Calculated properties

Crystal & Space group & Case & Functional & Result \\
\hline
InGa$_{2}$N$_{3}$ & P3m1 & +1.2% (0001) biaxial strain & GGA-PBEsol & E$_{strained}$ − E$_{unstrained}$ 3.375 meV atom⁻¹; ⟨σ$_{∥}$⟩ (tension positive) 3.983 GPa \\
Sc$_{2}$Se$_{3}$ (scandium(III) selenide) & Immm & uniaxial ε_[010] = +1%, ε$_{⊥}$ = 0 & DFT-LDA & E$_{strained}$ − E$_{unstrained}$ 1.224 meV atom⁻¹; uniaxial stress σ (positive in tension) 1.673 GPa \\
BeCdGeS3O & #1 & (010) plane strained biaxially by +2%, remaining dimensions unchanged & GGA-PBEsol & E$_{strained}$ − E$_{unstrained}$ 6.549 meV atom⁻¹; ⟨σ$_{∥}$⟩ (tension positive) 2.739 GPa \\
ScGaAl$_{2}$N$_{4}$ & P3m1 & uniaxial ε_[0001] = -1.5%, ε$_{⊥}$ = 0 & SCAN & E$_{strained}$ − E$_{unstrained}$ 2.659 meV atom⁻¹; uniaxial stress σ (positive in tension) -4.651 GPa \\